At the PBEsol level, the monoclinic Ca2Rh2Sb(0 1 0) surface in No. 15 (thickness t = 11.3 Å) shows a DOS within ~0.2 eV of EF of 0.427 states/eV per atom.
At the PBEsol level, a neutral Na vacancy in K2NaFeF6 in Fm-3m (40-atom cell) shows a total spin magnetic moment of the cell of 19 Bohr magnetons and a largest single-site spin moment (m_max) of 4.110 Bohr magnetons.
At the PBEsol level, the monoclinic Ge2Bi2Se5(0 1 0) surface in No. 8 (thickness t = 11.5 Å) shows an electron affinity χ of 3.95 eV.
According to r²SCAN, In3AlGaP5 in Pm has a volume of 23.5 Å³/atom.